Simulation summary

LiCoSeS [P3m1] / r2SCAN / V/N 15.4 A^3/atom
orthorhombic TiPdB [Cmcm] / r2SCAN / V/N 11.9 A^3/atom